{"formula": "HfTi₅C₆", "sg": "C2/m, #12", "xc": "DFT-r2SCAN", "states at the Fermi level per eV per atom of its element (Hf 5d)": 0.079, "states at the Fermi level per eV per atom of its element (Ti 3d)": 0.12, "states at the Fermi level per eV per atom of its element (C 2p)": 0.13}
{"formula": "La₂RhPt", "sg": "Amm2, #38", "xc": "DFT-r2SCAN", "permittivity at 633 nm (ε1)": 5.7, "permittivity at 633 nm (ε2)": 22}
{"formula": "Sr₂RuNbO₆", "sg": "I4/m, #87", "xc": "DFT-HSE06", "calculated least direct gap [eV]": 1.26}
{"formula": "CaAgBiTe₃", "sg": "P2₁/m, #11", "xc": "r2SCAN+rVV10", "formation energy [eV/atom]": -0.71}
{"formula": "AgNb₄O₉(AsO₄)", "sg": "Cmcm, #63", "xc": "DFT-r2SCAN", "electrons per atom (filled shells, As 4p)": 1.2, "band centre from the valence band top (filled shells, As 4p) [eV]": -5.69, "electrons per atom (filled shells, O 2p)": 4.8, "band centre from the valence band top (filled shells, O 2p) [eV]": -2.77}
{"formula": "Mg₈Zn₂Ga", "sg": "C2/m, #12", "xc": "DFT-r2SCAN", "formation energy [eV/atom]": -0.06}
{"formula": "CsKBi2O4", "sg": "C2", "xc": "r2SCAN shifted to the HSE06 gap", "refractive index at 589 nm (along b)": 1.95, "refractive index at 589 nm (nearly perpendicular to the bc plane)": 2.00, "refractive index at 589 nm (at 5° from c)": 2.14}
{"formula": "Y₃Fe₈Co", "sg": "R3̄m, #166", "xc": "DFT-r2SCAN", "volume [Å³/atom]": 15.6}